Computed values

## trigonal AsS<sub>2</sub>Y<sub>3</sub> (P-3m1)
r²SCAN results
formation energy: -2.2 eV per atom

## tetragonal Au<sub>2</sub>CuTi (P4/mmm)
PET-OMat-S (machine-learned potential) results
formation energy: -0.3 eV per atom